Within DFT-r2SCAN, MgNi₄Al₈ (I4/mmm) is found to have a spectral reflectance R(λ) at 450 nm of 58 %, a spectral reflectance R(λ) at 550 nm of 54 %, a spectral reflectance R(λ) at 633 nm of 52 % and a spectral reflectance R(λ) at 650 nm of 52 %.